Relaxed structures from a DFT study of In on Ga's site at the P core of the Lomer edge dislocation in GaP (F-43m)

They can include metastable forms and reference structures, such as a clean host or a free molecule. Learned potentials proposed many of the starting structures, and made any amorphous part.

The defect in the dipole's cell (Ga279InP280, charge -2), relaxed in r2SCAN:
560
Lattice="19.1433 -19.3605 -1.9294 19.1434 19.3605 1.9258 0 0 15.4207" pbc="T T T"
Ga 19.172 -17.294 0
P 21.189 -15.916 -0.003
P 17.399 -15.824 0.001
Ga 19.669 -11.755 0.001
Ga 23.496 -11.808 -0.002
Ga 15.91 -11.667 -0.001
Ga 12.144 -11.51 -0.002
P 25.492 -10.467 -0.003
P 21.604 -10.378 0
P 10.205 -10.253 -0.001
P 14.076 -10.259 -0.001
P 17.823 -10.331 -0.001
Ga 8.293 -6.412 -0.001
Ga 12.121 -6.412 -0.001
Ga 15.877 -6.306 -0.002
Ga 19.605 -6.215 -0.002
Ga 23.469 -6.206 -0.003
Ga 27.388 -6.172 -0.003
Ga 31.31 -6.174 -0.003
P 10.207 -5.16 -0.001
P 6.457 -5.021 -0.001
P 13.958 -5.022 -0.001
P 17.664 -4.838 -0.002
P 21.482 -4.825 -0.002
P 25.375 -4.784 -0.002
P 33.326 -4.787 -0.004
P 29.349 -4.745 -0.003
Ga 8.999 -1.189 -0.001
Ga 11.421 -1.19 -0.001
Ga 5.327 -0.789 -0.001
Ga 15.097 -0.789 -0.002
Ga 1.478 -0.711 0
Ga 18.957 -0.711 -0.002
Ga 22.848 -0.667 -0.002
Ga 35.898 -0.667 -0.004
Ga 26.792 -0.578 -0.003
In 31.979 -0.605 -0.003
P 18.78 -18.642 1.925
Ga 21.397 -14.551 1.926
Ga 17.6 -14.485 1.934
P 23.407 -13.206 1.924
P 19.557 -13.12 1.929
P 15.835 -12.989 1.927
Ga 10.206 -8.963 1.927
Ga 14.069 -8.966 1.926
Ga 17.829 -8.991 1.926
Ga 21.611 -8.988 1.927
Ga 25.487 -9.04 1.93
P 8.271 -7.702 1.927
P 12.141 -7.702 1.926
P 15.949 -7.622 1.926
P 19.696 -7.586 1.926
P 23.542 -7.612 1.926
P 27.412 -7.591 1.932
Ga 10.207 -3.88 1.926
Ga 6.574 -3.712 1.927
Ga 13.842 -3.713 1.927
Ga 17.476 -3.478 1.926
Ga 21.303 -3.446 1.924
Ga 25.247 -3.372 1.922
Ga 33.459 -3.407 1.946
Ga 29.33 -3.284 1.914
P 8.451 -2.428 1.926
P 11.965 -2.429 1.927
P 4.914 -2.127 1.927
P 15.502 -2.128 1.926
P 19.295 -2.062 1.926
P 23.162 -2.032 1.925
P 35.536 -2.032 1.922
P 27.171 -1.932 1.922
Ga 7.861 1.83 1.927
Ga 12.559 1.829 1.926
Ga 3.888 2.016 1.928
Ga 16.533 2.014 1.925
Ga 20.393 2.062 1.926
Ga 24.15 2.132 1.928
Ga 34.578 2.166 1.95
Ga 27.681 2.579 1.947
Ga 30.988 2.58 1.937
P 10.209 2.976 1.927
P 5.993 3.328 1.927
P 14.426 3.327 1.925
P 18.376 3.44 1.926
P 22.177 3.517 1.919
P 25.741 3.783 1.93
P 32.942 3.772 1.924
P 29.337 4.128 1.939
Ga 8.27 7.408 1.927
Ga 12.145 7.408 1.927
Ga 16.062 7.551 1.927
Ga 19.891 7.6 1.928
Ga 23.644 7.695 1.926
Ga 27.409 7.853 1.925
P 10.207 8.868 1.927
P 14.065 8.893 1.927
P 17.956 8.978 1.928
P 21.732 9.031 1.927
P 25.478 9.103 1.925
Ga 19.952 13.145 1.926
Ga 23.68 13.055 1.925
Ga 16.09 13.151 1.926
P 18.075 14.535 1.926
P 21.893 14.523 1.925
P 31.505 -2.026 2.033
Ga 35.85 -0.66 3.85
P 30.464 1.27 3.847
Ga 19.162 -17.296 3.853
P 21.182 -15.917 3.853
P 17.378 -15.841 3.86
Ga 19.669 -11.755 3.854
Ga 23.493 -11.812 3.852
Ga 15.909 -11.667 3.855
Ga 12.145 -11.507 3.857
P 25.491 -10.477 3.852
P 21.604 -10.379 3.853
P 10.206 -10.251 3.855
P 14.076 -10.257 3.855
P 17.823 -10.331 3.854
Ga 8.293 -6.412 3.854
Ga 12.121 -6.412 3.853
Ga 15.877 -6.306 3.853
Ga 19.604 -6.215 3.853
Ga 23.466 -6.204 3.853
Ga 27.386 -6.145 3.86
Ga 31.306 -6.144 3.857
P 10.207 -5.159 3.854
P 6.457 -5.021 3.854
P 13.958 -5.022 3.854
P 17.664 -4.838 3.853
P 21.479 -4.824 3.853
P 25.368 -4.773 3.854
P 33.343 -4.799 3.87
P 29.339 -4.685 3.867
Ga 8.997 -1.188 3.854
Ga 11.42 -1.189 3.854
Ga 5.319 -0.788 3.854
Ga 15.098 -0.788 3.854
Ga 1.459 -0.707 3.854
Ga 18.958 -0.708 3.853
Ga 22.851 -0.663 3.854
Ga 26.762 -0.599 3.852
Ga 31.923 -0.607 3.882
P 7.425 0.513 3.854
P 12.992 0.512 3.854
P 3.517 0.67 3.855
P 16.9 0.67 3.853
P 20.781 0.717 3.854
P 24.646 0.82 3.852
P 34.056 0.822 3.85
P 28.228 1.274 3.853
Ga 10.208 4.444 3.853
Ga 6.152 4.711 3.855
Ga 14.265 4.709 3.853
Ga 18.164 4.806 3.853
Ga 21.966 4.862 3.853
Ga 25.651 5.096 3.859
Ga 33.04 5.091 3.853
Ga 29.343 5.371 3.862
P 8.249 5.959 3.853
P 12.167 5.958 3.853
P 16.153 6.152 3.853
P 20.007 6.232 3.853
P 23.715 6.375 3.856
P 27.411 6.579 3.857
P 31.281 6.574 3.855
Ga 10.206 10.312 3.857
Ga 14.07 10.319 3.86
Ga 17.947 10.369 3.853
Ga 21.727 10.371 3.853
Ga 25.486 10.395 3.853
P 16.017 11.745 3.855
P 23.607 11.74 3.853
P 12.143 11.769 3.861
P 19.86 11.775 3.853
Ga 18.253 15.914 3.853
Ga 22.083 15.882 3.854
P 20.265 17.3 3.853
P 18.779 -18.643 5.78
Ga 21.395 -14.55 5.78
Ga 17.603 -14.486 5.781
P 23.406 -13.206 5.78
P 19.557 -13.117 5.781
P 15.837 -12.99 5.781
Ga 10.207 -8.961 5.782
Ga 14.07 -8.964 5.781
Ga 17.829 -8.991 5.781
Ga 21.61 -8.989 5.78
Ga 25.485 -9.043 5.776
P 8.271 -7.7 5.782
P 12.142 -7.7 5.782
P 15.95 -7.621 5.781
P 19.696 -7.586 5.781
P 23.542 -7.613 5.779
P 27.41 -7.597 5.777
Ga 10.207 -3.88 5.782
Ga 6.574 -3.712 5.782
Ga 13.842 -3.713 5.782
Ga 17.476 -3.479 5.781
Ga 21.304 -3.446 5.782
Ga 25.247 -3.373 5.784
Ga 33.456 -3.375 5.785
Ga 29.345 -3.258 5.818
P 8.451 -2.428 5.781
P 11.964 -2.429 5.782
P 4.913 -2.127 5.782
P 15.502 -2.128 5.781
P 19.295 -2.062 5.78
P 23.162 -2.033 5.782
P 35.54 -2.031 5.778
P 27.168 -1.931 5.783
P 31.53 -1.937 5.801
Ga 7.858 1.83 5.782
Ga 12.559 1.829 5.782
Ga 3.882 2.015 5.783
Ga 16.533 2.014 5.781
Ga 20.395 2.063 5.781
Ga 24.153 2.131 5.778
Ga 34.546 2.132 5.776
Ga 27.695 2.56 5.774
Ga 31 2.558 5.768
P 10.208 2.977 5.782
P 5.989 3.328 5.782
P 14.426 3.327 5.782
P 18.376 3.442 5.782
P 22.18 3.517 5.787
P 25.754 3.772 5.782
P 32.942 3.769 5.78
P 29.348 4.11 5.778
Ga 8.27 7.403 5.782
Ga 12.146 7.401 5.782
Ga 16.066 7.545 5.781
Ga 19.892 7.6 5.779
Ga 23.643 7.696 5.783
Ga 27.408 7.856 5.785
P 10.208 8.862 5.782
P 14.07 8.88 5.782
P 17.956 8.977 5.779
P 21.732 9.032 5.781
P 25.476 9.105 5.783
Ga 16.101 13.14 5.79
Ga 19.955 13.145 5.781
Ga 23.681 13.056 5.78
P 18.078 14.535 5.782
P 21.894 14.524 5.781
Ga 19.162 -17.296 7.707
P 21.182 -15.918 7.707
P 17.378 -15.841 7.702
Ga 19.669 -11.755 7.707
Ga 23.494 -11.81 7.707
Ga 15.909 -11.667 7.707
Ga 12.145 -11.507 7.706
P 25.49 -10.471 7.707
P 21.604 -10.377 7.708
P 10.206 -10.252 7.708
P 14.076 -10.257 7.708
P 17.823 -10.331 7.708
Ga 8.293 -6.411 7.71
Ga 12.121 -6.411 7.71
Ga 15.877 -6.305 7.709
Ga 19.605 -6.215 7.708
Ga 23.469 -6.206 7.708
Ga 27.387 -6.174 7.707
Ga 31.313 -6.175 7.707
P 10.207 -5.159 7.71
P 6.457 -5.02 7.71
P 13.958 -5.021 7.709
P 17.665 -4.837 7.709
P 21.483 -4.825 7.708
P 25.375 -4.784 7.708
P 33.33 -4.79 7.706
P 29.351 -4.749 7.707
Ga 8.996 -1.188 7.709
Ga 11.419 -1.189 7.71
Ga 5.318 -0.789 7.71
Ga 15.097 -0.789 7.709
Ga 1.457 -0.71 7.71
Ga 18.958 -0.711 7.708
Ga 22.85 -0.668 7.708
Ga 35.851 -0.667 7.706
Ga 26.787 -0.581 7.708
Ga 31.913 -0.58 7.708
P 7.423 0.513 7.709
P 12.992 0.512 7.709
P 3.514 0.668 7.71
P 16.901 0.667 7.708
P 20.779 0.717 7.709
P 24.655 0.803 7.708
P 34.046 0.804 7.707
P 28.23 1.294 7.709
P 30.469 1.295 7.706
Ga 10.208 4.443 7.71
Ga 6.151 4.711 7.71
Ga 14.264 4.71 7.709
Ga 18.163 4.808 7.71
Ga 21.953 4.872 7.708
Ga 25.655 5.09 7.708
Ga 33.042 5.088 7.707
Ga 29.349 5.352 7.707
P 8.248 5.958 7.71
P 12.166 5.958 7.71
P 16.152 6.152 7.71
P 20.001 6.241 7.708
P 23.716 6.371 7.708
P 27.418 6.569 7.708
P 31.28 6.569 7.707
Ga 10.207 10.309 7.708
Ga 14.072 10.315 7.705
Ga 17.954 10.36 7.71
Ga 21.727 10.37 7.708
Ga 25.485 10.399 7.708
P 16.023 11.735 7.714
P 23.606 11.742 7.708
P 12.145 11.764 7.705
P 19.86 11.774 7.709
Ga 18.255 15.914 7.71
Ga 22.083 15.883 7.708
P 20.263 17.3 7.707
P 18.78 -18.641 9.636
Ga 21.397 -14.551 9.634
Ga 17.6 -14.485 9.628
P 23.406 -13.206 9.634
P 19.557 -13.12 9.633
P 15.835 -12.989 9.635
Ga 10.206 -8.963 9.637
Ga 14.069 -8.967 9.636
Ga 17.829 -8.991 9.636
Ga 21.61 -8.989 9.636
Ga 25.485 -9.043 9.638
P 8.271 -7.702 9.637
P 12.141 -7.702 9.637
P 15.949 -7.622 9.636
P 19.696 -7.586 9.636
P 23.541 -7.612 9.636
P 27.41 -7.597 9.638
Ga 10.207 -3.88 9.637
Ga 6.573 -3.712 9.637
Ga 13.842 -3.713 9.637
Ga 17.476 -3.478 9.636
Ga 21.303 -3.446 9.635
Ga 25.247 -3.372 9.633
Ga 33.456 -3.377 9.628
Ga 29.345 -3.258 9.597
P 8.451 -2.427 9.637
P 11.964 -2.428 9.637
P 4.913 -2.127 9.638
P 15.502 -2.127 9.637
P 19.295 -2.061 9.637
P 23.162 -2.033 9.635
P 35.54 -2.032 9.634
P 27.168 -1.931 9.632
P 31.53 -1.938 9.614
Ga 7.858 1.83 9.637
Ga 12.559 1.829 9.637
Ga 3.882 2.015 9.638
Ga 16.534 2.014 9.636
Ga 20.396 2.062 9.637
Ga 24.154 2.131 9.638
Ga 34.547 2.132 9.638
Ga 27.696 2.56 9.643
Ga 31 2.558 9.644
P 10.208 2.975 9.637
P 5.989 3.327 9.637
P 14.427 3.326 9.636
P 18.378 3.44 9.636
P 22.181 3.516 9.629
P 25.755 3.772 9.634
P 32.942 3.769 9.634
P 29.349 4.11 9.637
Ga 8.268 7.406 9.637
Ga 12.145 7.405 9.637
Ga 16.063 7.548 9.637
Ga 19.893 7.597 9.638
Ga 23.643 7.696 9.633
Ga 27.408 7.856 9.631
P 10.207 8.865 9.637
P 14.066 8.889 9.637
P 17.959 8.973 9.638
P 21.732 9.031 9.636
P 25.477 9.105 9.633
Ga 16.093 13.148 9.636
Ga 19.953 13.145 9.636
Ga 23.68 13.057 9.636
P 18.076 14.535 9.636
P 21.893 14.524 9.636
P 33.343 -4.799 11.544
P 29.339 -4.685 11.548
Ga 31.923 -0.607 11.532
Ga 19.172 -17.294 11.561
P 21.189 -15.915 11.563
P 17.399 -15.824 11.561
Ga 19.668 -11.756 11.561
Ga 23.494 -11.812 11.562
Ga 15.91 -11.667 11.563
Ga 12.144 -11.51 11.565
P 25.491 -10.477 11.562
P 21.604 -10.379 11.562
P 10.206 -10.253 11.564
P 14.076 -10.259 11.564
P 17.823 -10.331 11.563
Ga 8.293 -6.413 11.565
Ga 12.121 -6.413 11.564
Ga 15.877 -6.306 11.564
Ga 19.603 -6.216 11.564
Ga 23.466 -6.204 11.563
Ga 27.386 -6.145 11.556
Ga 31.306 -6.144 11.558
P 10.207 -5.16 11.564
P 6.457 -5.021 11.565
P 13.957 -5.022 11.564
P 17.663 -4.838 11.564
P 21.479 -4.824 11.563
P 25.368 -4.773 11.563
Ga 8.997 -1.188 11.565
Ga 11.419 -1.189 11.565
Ga 5.319 -0.788 11.565
Ga 15.098 -0.788 11.564
Ga 1.459 -0.707 11.566
Ga 18.958 -0.708 11.564
Ga 22.851 -0.663 11.564
Ga 35.85 -0.66 11.562
Ga 26.762 -0.599 11.563
P 7.425 0.514 11.565
P 12.992 0.512 11.565
P 3.517 0.67 11.566
P 16.9 0.67 11.564
P 20.781 0.717 11.565
P 24.646 0.82 11.564
P 34.056 0.822 11.564
P 28.228 1.274 11.564
P 30.464 1.27 11.565
Ga 10.208 4.443 11.563
Ga 6.152 4.711 11.564
Ga 14.265 4.708 11.564
Ga 18.164 4.806 11.563
Ga 21.966 4.862 11.563
Ga 25.651 5.096 11.557
Ga 33.04 5.091 11.561
Ga 29.343 5.371 11.553
P 8.249 5.958 11.564
P 12.167 5.957 11.564
P 16.154 6.151 11.564
P 20.008 6.231 11.564
P 23.715 6.375 11.561
P 27.411 6.579 11.558
P 31.281 6.574 11.56
Ga 10.206 10.309 11.566
Ga 14.071 10.316 11.569
Ga 17.951 10.364 11.562
Ga 21.728 10.37 11.563
Ga 25.487 10.395 11.563
P 16.021 11.737 11.559
P 23.608 11.74 11.563
P 12.144 11.764 11.569
P 19.86 11.774 11.563
Ga 18.255 15.914 11.563
Ga 22.082 15.883 11.564
P 20.263 17.3 11.565
P 31.505 -2.025 13.382
P 18.81 -18.64 13.491
Ga 17.609 -14.477 13.492
Ga 21.399 -14.549 13.491
P 23.408 -13.205 13.491
P 19.563 -13.113 13.492
P 15.838 -12.989 13.491
Ga 10.206 -8.964 13.492
Ga 14.069 -8.967 13.492
Ga 17.829 -8.992 13.491
Ga 21.61 -8.99 13.491
Ga 25.487 -9.04 13.485
P 8.271 -7.702 13.492
P 12.141 -7.703 13.492
P 15.949 -7.623 13.492
P 19.696 -7.587 13.491
P 23.541 -7.613 13.49
P 27.412 -7.591 13.483
Ga 10.208 -3.881 13.492
Ga 6.574 -3.713 13.492
Ga 13.842 -3.713 13.492
Ga 17.476 -3.479 13.491
Ga 21.304 -3.446 13.492
Ga 25.247 -3.372 13.495
Ga 33.458 -3.405 13.467
Ga 29.33 -3.284 13.5
P 8.451 -2.428 13.492
P 11.965 -2.429 13.492
P 4.914 -2.127 13.493
P 15.502 -2.128 13.492
P 19.295 -2.062 13.49
P 23.162 -2.033 13.493
P 35.537 -2.032 13.49
P 27.17 -1.933 13.493
Ga 7.861 1.831 13.492
Ga 12.558 1.829 13.492
Ga 3.888 2.016 13.492
Ga 16.532 2.015 13.491
Ga 20.392 2.064 13.492
Ga 24.149 2.132 13.488
Ga 34.578 2.166 13.465
Ga 27.68 2.579 13.47
Ga 30.987 2.58 13.476
P 10.208 2.978 13.492
P 5.993 3.329 13.493
P 14.425 3.327 13.493
P 18.374 3.442 13.493
P 22.177 3.517 13.498
P 25.741 3.783 13.486
P 32.942 3.772 13.49
P 29.336 4.128 13.476
Ga 8.27 7.403 13.492
Ga 12.146 7.401 13.492
Ga 16.066 7.545 13.492
Ga 19.892 7.6 13.489
Ga 23.644 7.695 13.491
Ga 27.409 7.853 13.49
P 10.208 8.862 13.492
P 14.07 8.88 13.492
P 17.956 8.977 13.489
P 21.732 9.031 13.49
P 25.478 9.103 13.491
Ga 16.101 13.14 13.484
Ga 19.955 13.144 13.491
Ga 23.681 13.055 13.491
P 18.079 14.534 13.491
P 21.895 14.523 13.491
P 7.429 0.514 15.42
P 12.992 0.512 15.42
P 3.527 0.669 15.421
P 16.9 0.667 15.419
P 20.777 0.717 15.419
P 24.653 0.805 15.418
P 34.17 0.878 15.418
P 28.184 1.334 15.419
P 30.402 1.363 15.417
Ga 10.208 4.444 15.421
Ga 6.154 4.712 15.421
Ga 14.263 4.711 15.42
Ga 18.161 4.808 15.421
Ga 21.95 4.873 15.419
Ga 25.651 5.095 15.418
Ga 33.043 5.091 15.417
Ga 29.346 5.355 15.418
P 8.249 5.96 15.421
P 12.166 5.96 15.421
P 16.152 6.154 15.421
P 19.998 6.243 15.419
P 23.713 6.374 15.419
P 27.415 6.572 15.418
P 31.279 6.569 15.418
Ga 10.207 10.312 15.417
Ga 14.071 10.318 15.414
Ga 17.951 10.365 15.419
Ga 21.728 10.369 15.419
Ga 25.486 10.395 15.418
P 16.019 11.743 15.418
P 23.607 11.74 15.418
P 12.144 11.768 15.412
P 19.861 11.774 15.419
Ga 18.253 15.914 15.419
Ga 22.083 15.882 15.418
P 20.265 17.3 15.419
